Simulation summary

crystal; symmetry; method; binding energy of the indirect exciton with the ions' screening [eV]; binding energy of the lowest exciton with the ions' screening [eV]; radius of the lowest exciton with the ions' screening [Å]; share by which the ions weaken the binding of the lowest exciton, be it direct or indirect [%]; phonon energy under which nine tenths of the ions' screening lies [meV]
rhombohedral Ac1 K1 S2; R-3m, #166; r2SCAN+rVV10; 0.1644; 0.1644; 6.0; 46; 34